MoO2Cl2 adsorbed on a full inhibitor layer of pyrrole (bound by pyrrole → C4H4N* + ½ H2; 4.6 per nm²), less one molecule per cell, on clean Mo(110) surface (1.54 nm² supercell) was studied in optB88-vdW//r2SCAN+rVV10 (remark: not checked against measurements; the inhibitors move aside, over an unknown barrier), where its molecular adsorption energy (negative if bound) equals -4.00 eV.

HfCl4 adsorbed on clean (001) surface of C54-TiSi$_2$ (1.57 nm² supercell) was studied in RPBE//r2SCAN+rVV10 (remark: not checked against measurements; the slab has a lower form), where its molecular adsorption energy (negative if bound) equals -1.71 eV.

GeH4 adsorbed on Si(110) covered by a monolayer of hydrogen (one atom bound to each uppermost Si) (1.25 nm² supercell) was studied in HSE06-D3(BJ)//r2SCAN+rVV10 (remark: not checked against measurements), where its molecular adsorption energy (negative if bound) equals -0.22 eV.

Tetrakis(dimethylamido)hafnium adsorbed on a full inhibitor layer of butanoic acid (bound by nPrCOOH + NH2* → C4H7O2* + NH3; 4.3 per nm²), less one molecule per cell, on non-crystalline Si$_3$N$_4$ with 4.3 surface NH$_2$ and 4.3 surface NH per square nanometer (1.16 nm² supercell) was studied in HSE06-D3(BJ)//r2SCAN+rVV10 (remark: not checked against measurements; one patch of a glass that a learned potential made; the slab has a lower form), where its molecular adsorption energy (negative if bound) equals -0.74 eV.

Within rev-vdW-DF2//r2SCAN+rVV10, B2H6 adsorbed on a-Al$_2$O$_3$ slab with 7.2 surface OH per nm² (1.11 nm² supercell) (remark: not checked against measurements; includes a surface proton's move; one patch of a glass that a learned potential made; the slab has a lower form) is found to have a molecular adsorption energy (negative if bound) of -0.45 eV.

Tricarbonyl(trimethylenemethane)ruthenium adsorbed on a full inhibitor layer of trimethoxy(propyl)silane (bound by Si(nPr)(OMe)3 + H* → SiC5H13O2* + CH4O; 2.5 per nm²), less one molecule per cell, on a-HfO$_2$ slab with 6.7 surface OH per nm² (1.19 nm² supercell) was studied in HSE06-D3(BJ)//r2SCAN+rVV10 (remark: not checked against measurements; one patch of a glass that a learned potential made), where its molecular adsorption energy (negative if bound) equals -0.75 eV.

Within rev-vdW-DF2//r2SCAN+rVV10, (cyclopentadienyl)tris(dimethylamido)hafnium adsorbed on a full inhibitor layer of benzaldehyde (bound by benzaldehyde → C7H5O* + ½ H2; 2.5 per nm²), less one molecule per cell, on clean Ru(0001) surface (1.57 nm² supercell) (remark: not checked against measurements) is found to have a molecular adsorption energy (negative if bound) of -0.98 eV.

Within r2SCAN+rVV10, tricarbonyl(trimethylenemethane)ruthenium adsorbed on a full inhibitor layer of pivalic acid (bound by tBuCOOH + OH* → C5H9O2* + H2O; 2.8 per nm²), less one molecule per cell, on a-SiO$_2$ slab with 4.1 surface OH per nm² (1.45 nm² supercell) (remark: not checked against measurements; one patch of a glass that a learned potential made; the slab has a lower form) is found to have a molecular adsorption energy (negative if bound) of -0.72 eV.

Within r2SCAN+rVV10, MoF6 adsorbed on a full inhibitor layer of ethanol (bound by EtOH → C2H5O* + ½ H2; 6.7 per nm²) on bare TiN(100) (1.78 nm² cell) (remark: not checked against measurements; it binds more strongly between the inhibitors; its electronic state is in doubt; the adsorbed precursor is ionized, so this holds only at about one per cell) is found to have a molecular adsorption energy (negative if bound) of -1.58 eV.

Within r2SCAN+rVV10, SiH4 adsorbed on Si$_{0.5}$Ge$_{0.5}$(100)-2×1 surface with one chlorine atom bonded to each end of every dimer (1.22 nm² supercell) (remark: not checked against measurements; one random arrangement of the alloy) is found to have a molecular adsorption energy (negative if bound) of -0.14 eV.

Within optB88-vdW//r2SCAN+rVV10, tetrakis(dimethylamido)hafnium adsorbed on a full inhibitor layer of butanoic acid (bound by nPrCOOH → C4H7O* + O* + ½ H2; 4.0 per nm²) on clean W(110) surface (1.48 nm² supercell) (remark: not checked against measurements) is found to have a molecular adsorption energy (negative if bound) of -1.20 eV.

Within optB88-vdW//r2SCAN+rVV10, tricarbonyl(trimethylenemethane)ruthenium adsorbed on a full inhibitor layer of aniline (bound by aniline + OH* → C6H6N* + H2O; 2.3 per nm²), less one molecule per cell, on hydroxylated m-ZrO$_2$($\bar{1}$11) with 4.5 bridging OH/nm² (1.33 nm² supercell) (remark: not checked against measurements) is found to have a molecular adsorption energy (negative if bound) of -1.10 eV.